First-principles data

Task: estimate the PBEsol result for Cu₂Ga₂SeS₃ (space group I4/mmm).
Answer: formation energy -0.33 eV per atom